First-principles data

Formula, Case, Method, Remark, Result
pristine W(110), "Mo(CO)6 adsorbed on a full inhibitor layer of trimethoxy(phenyl)silane (bound by SiPh(OMe)3 → SiC9H13O3* + ½ H2; 1.3 per nm²), less one molecule per cell,, 1.48 nm² cell", r2SCAN+rVV10, not checked against measurements; the adsorbed molecule has taken so much charge that it has all but reacted, molecular ΔE_ads (negative for binding) -5.23 eV
pristine Mo(110), "reaction MoCl5 → MoCl4* + Cl* at a full inhibitor layer of (dimethylamino)dimethyl(octyl)silane (bound by SiMe2(nOct)(NMe2) → SiC12H28N* + ½ H2; 2.6 per nm²), 1.54 nm² cell", rev-vdW-DF2//r2SCAN+rVV10, "not checked against measurements; from a constrained structure, not a true saddle; the adsorbed precursor is ionized, so this holds only at about one per cell", activation barrier relative to the adsorbed state 1.55 eV
"a-TiO2/O-Ru(C6H6)(chd·H)* with 4.1 OH nm⁻², formed via O-H* + Ru(C6H6)(chd) → O-Ru(C6H6)(chd·H)*", "reaction Ru(C6H6)(chd·H)* + H2 → RuH(C6H6)* + chd·H2, 1.46 nm² cell, gas at 10 Pa", transition-state theory on optB88-vdW//r2SCAN+rVV10, not checked against measurements; a lower path may exist; one patch of a glass that a learned potential made, "common logarithm of the net per-site reaction rate in s⁻¹ at 150 °C, competition from other reactions ignored -7.0; common logarithm of the net per-site reaction rate in s⁻¹ at 250 °C, competition from other reactions ignored -4.7; common logarithm of the net per-site reaction rate in s⁻¹ at 350 °C, competition from other reactions ignored -3.1; common logarithm of the net per-site reaction rate in s⁻¹ at 450 °C, competition from other reactions ignored -1.9"
pristine Cu(111), "reaction [C2H3O2]* + Ru(chd)(CO)3 → [C2H3O2]Ru(chd)(CO)2* + CO (Ru(chd)(CO)3 = tricarbonyl(1,3-cyclohexadiene)ruthenium) at a full inhibitor layer of acetic acid (bound by AcOH → C2H3O2* + ½ H2; 6.7 per nm²), 1.48 nm² cell, gas at 10 Pa", transition-state theory on rev-vdW-DF2//r2SCAN+rVV10, not checked against measurements; an unconfirmed saddle; with estimated vibrations, "common logarithm of the net per-site reaction rate in s⁻¹ at 150 °C, competition from other reactions ignored -21.7; common logarithm of the net per-site reaction rate in s⁻¹ at 250 °C, competition from other reactions ignored -17.6; common logarithm of the net per-site reaction rate in s⁻¹ at 350 °C, competition from other reactions ignored -14.8"
amorphous HfO2 with 6.7 OH per nm², "tetrakis(dimethylamido)hafnium adsorbed on a full inhibitor layer of dichlorodimethylsilane (bound by SiMe2Cl2 + H* → SiC2H6Cl* + HCl; 3.3 per nm²), less one molecule per cell,, 1.19 nm² cell", r2SCAN+rVV10, not checked against measurements; one patch of a glass that a learned potential made, molecular ΔE_ads (negative for binding) -0.76 eV
bare TiN(100), "Mo(CO)6 adsorbed on a full inhibitor layer of butylphosphonic acid (bound by BuPO3H2 → PC4H10O3* + ½ H2; 5.6 per nm²), less one molecule per cell,, 1.78 nm² cell", transition-state theory on r2SCAN+rVV10, not checked against measurements; its electronic state is in doubt; with estimated vibrations, molecular desorption activation energy from the local Arrhenius slope at 250 °C 0.47 eV; log10 of the pre-exponential factor for molecular desorption in s⁻¹ at 250 °C 16.4; log10 of the rate coefficient for molecular desorption in s⁻¹ at 150 °C 10.8; log10 of the rate coefficient for molecular desorption in s⁻¹ at 250 °C 11.9; log10 of the rate coefficient for molecular desorption in s⁻¹ at 350 °C 12.6
"model of the native oxide film on cobalt, wurtzite CoO(0001) with bridging OH at a surface density of 5.7 nm⁻²", "reaction O-H* + MoO2Br2 → O-MoO2Br* + HBr, 1.40 nm² cell", optB88-vdW//r2SCAN+rVV10, not checked against measurements; other bonds change too; this method nearly closes the oxide's gap, reaction energy from the separated reactants to the separated products -1.24 eV
non-crystalline SiO2 with 4.1 surface OH groups per square nanometer, "bis(ethylcyclopentadienyl)ruthenium adsorbed on a full inhibitor layer of (dimethylamino)dimethyl(octyl)silane (bound by SiMe2(nOct)(NMe2) + H* → SiC10H23* + C2H7N; 2.8 per nm²), 1.45 nm² cell", ωB97M-V//r2SCAN+rVV10, not checked against measurements; one patch of a glass that a learned potential made; the slab has a lower form, molecular ΔE_ads (negative for binding) -1.26 eV